Computed values

Compound  Symmetry  Functional  Formation energy [eV/atom]
W4Cr9  R-3m  r2SCAN+rVV10  0.27